Simulation summary

formula & symmetry & case & theory & result \\
\hline
Mn2SeTe & R3m & spins alternating (10-10) planes & DFT-PBEsol & maximum spin magnetic moment on a single atom 3.885 μ_B; total energy relative to the ferromagnetically initialized calculation -268.9 meV per Mn atom \\
magnesium manganese chromium oxide Mg$_3$Mn$_3$CrO$_8$ & C2/m & - & DFT-r2SCAN & maximum spin magnetic moment on a single atom 4.420 μ_B \\
ordered MnSe$_{0.25}$Te$_{0.75}$ & P4mm & +1% (001) biaxial strain, out-of-plane dimension fixed & DFT (LDA) & maximum spin magnetic moment on a single atom 3.427 μ_B \\
Ge$_2$VBiS$_5$ & P3m1 & under 6 GPa & DFT (LDA) & maximum spin magnetic moment on a single atom 2.319 μ_B \\